DFT results

ωB97M-V//ωB97X-D3(BJ) predicts that the gas-phase dissociation Ir(Me-amd)⁻ (rearranged) → Ir + Me-amd⁻ (Me-amd: N,N'-dimethylacetamidinato) (remark: not checked against measurements; includes a large, rough spin-orbit shift) has a dissociation energy (T = 0 K) of 2.07 eV.